Calculations on an O atom (bonded to 2 Hf at 1.90 to 1.97 Å with an angle of 132°; 2.3 Å from the defect's centre; 2.3 Å into the amorphous HfO2 from the electrode's outer plane) at a Ti vacancy (in the electrode's outer plane) in a stack of non-crystalline HfO2 confined between the (001) faces of two TiN electrodes with r2SCAN ΔSCF (remark: atoms' shifts narrowly missed their lab check; one small model of the interface; the stack has a lower, rebuilt form; the shift's zero is unsure by a few tenths of an eV) yield a ΔBE(O 1s) vs. the defect-free a-HfO2 average at 3–5.5 Å from the metal of -1.32 eV. Calculations on an O atom (bonded to 1 O at 1.44 Å and 2 Hf at 2.05 to 2.65 Å; 3.1 Å from the defect's centre; 0.3 Å into the monoclinic HfO2 from the interface) at Y on Hf's site (charge +1; 1.0 Å into the monoclinic HfO2 from the interface) in a stack of monoclinic HfO2(001) slab supported on non-crystalline SiO2 with r2SCAN ΔSCF on HSE06 geometries (remark: atoms' shifts narrowly missed their lab check; one small model of the interface; a final state kept from drawing electrons into an empty level) yield a ΔEB(O 1s) relative to the same atom in the defect-free system of 3.43 eV.